Crystal & Space group & System & Theory & Remark & Result \\
\hline
aluminium nitride & Fm3̄m & - & r2SCAN+rVV10 & - & net spin moment 0.00 μB/atom \\
NiBeSi & F-43m & (311) surface, no spin & r2SCAN & - & surface energy per unit area 1.65 J/m² \\
Ca2MoRe2O12 & C2/c & temperature: 300 & r2SCAN & - & lattice thermal conductivity κL in the c direction at room temperature from the phonon BTE with the r2SCAN functional 1.27 W/(m·K) \\
B₄Os₄Sr & P4₂/n & - & r2SCAN, with independent particles & - & imaginary part of the film's refractive index at 193 nm 2.00; n (film, λ = 193 nm) 1.79; thickness giving an optical density (OD) of 3 at a wavelength of 193 nm 53 nm \\
AgBeAlO3 & P3m1 & - & r2SCAN & - & calculated VBM–CBM gap 2.29 eV \\
lithium tetrathiophosphate & I4̄2m & (114) surface plane & r2SCAN & - & surface energy per unit area 0.41 J/m² \\
HgIn₂O₄ & Fd3̄m & - & r2SCAN+rVV10 & - & net spin moment 0.00 μB/atom \\
Ag₂As₃BiNi₂O₁₂ & I4₁/acd & (001) surface plane & r2SCAN+U & may be polar & surface energy per unit area 1.02 J/m² \\
Ga3AlN4 & I-42m & temperature: 300 & HSE06 & - & c-axis lattice thermal conductivity at room temperature from the Boltzmann transport equation with HSE06 121.09 W/(m·K) \\
GaAlTeO6 & Cmmm & - & Boltzmann equation in r2SCAN & - & off-diagonal share of the lattice thermal conductivity at room temperature from r2SCAN Boltzmann transport 1.65 %; lattice thermal conductivity anisotropy ratio κ_max/κ_min at room temperature (BTE, r2SCAN) 1.16; worst-direction phonon thermal conductivity kph at room temperature (Boltzmann transport, r2SCAN) 23.19 W/(m·K); r2SCAN BTE mode-averaged phonon linewidth normalized by frequency at room temperature 0.84 %; avg. lattice thermal conductivity (LTC) at room temperature with the r2SCAN meta-GGA 25.2 W/(m·K) \\
perovskite manganese metastannate & Pnma & (102) surface plane & r2SCAN+U & - & E_vac − E_VBM 5.13 eV \\
Mn₇O₂₂Sr₈ & Cmce & - & r2SCAN+U & - & enthalpy of formation -2.57 eV per atom \\
ZnGa2Ge2O8 & Cmce & - & r2SCAN & - & modulus of rigidity 80 GPa; elastic modulus (E) 208 GPa \\
Al₂AsSb & I4̄2d & (110) surface plane & r2SCAN & - & E_vac − E_VBM 5.33 eV \\
HfCu & P4/nmm & (110) surface & r2SCAN+D4 & - & surface energy per unit area 2.04 J/m² \\
Mo2TcSi & P42/mmc & (101) surface & r2SCAN & - & surface energy per unit area 2.62 J/m² \\